Simulation summary

compound, space group, case, theory, result
CaLaRu2Sn2, "P4mm, tetragonal", +3% biaxial strain in the (001) plane, r²SCAN+SOC, volume 25.5 Å³ per atom
GaB2NAs2, "P3m1, trigonal", at 6 GPa, PBE0, calculated band gap 1.72 eV